DFT results

r2SCAN predicts that tetragonal Sr7Ti9P4O16 in I4mm, #107 has a density of 4.60 g/cm³, an energy above competing phases of 49 meV/atom, a cohesive energy of 6.01 eV/atom and a states at Fermi level of 0.22 per eV per atom. HSE06 gives trigonal Mo2Te3Se in P3m1, #156 a theoretical least direct gap of 1.13 eV. r2SCAN gives K2SiTe3 in P-1 a formation energy of -0.80 eV per atom. r2SCAN gives hexagonal Zr3Mo3BP2 in P-62m, #189 a spin polarisation of the current, negative for the minority spin of 0.0 %, a lowest plasma frequency of any direction of 2.25 eV, a highest plasma frequency of any direction of 3.07 eV, a resistivity times mean free path of 18.5 10⁻¹⁶ Ω m², a resistivity times mean free path, along the best axis of 13.0 10⁻¹⁶ Ω m² and a resistivity times mean free path, along the worst axis of 23.5 10⁻¹⁶ Ω m². r2SCAN predicts that hexagonal Ca3NiPt2Cd3 in P-62m, #189 has a density of 7.85 g/cm³, an energy above competing phases of 16 meV/atom, a cohesive energy of 3.44 eV/atom and a states at Fermi level of 0.36 per eV per atom. a fit to the RPA's screening (on r2SCAN's bands) gives cubic BAs in F-43m an inverse range of the screening of 1.36 Å⁻¹. time-dependent r2SCAN predicts that cubic VRu3C in Pm-3m, #221 has a main peak of electron energy loss by TDDFT of 27.7 eV. r2SCAN+rVV10 predicts that cubic Na3TlBr3Cl in Pm-3m, #221 has a volume of 28.8 Å³ per atom.